DFT results

Compound	Case	Theory	Remark	Free-surface segregation energy from an interstitial site in bulk WSi2 (negative if bound) (solute on the SiC fracture surface) [eV]
B interstitial at the coincidence-lattice interface between tetragonal WSi2(110) and Si-terminated 3C-SiC(111)	one solute per 0.71 nm² of interface, lattice-matched at 4:9 surface cells with a 0.2° twist, mismatch strain of -1.7% and -2.5% taken up by SiC	DFT (r2SCAN)	not checked against measurements; an idealized interface, with no sites tried inside the SiC; includes a transfer of charge that parted faces wouldn't have	-3.46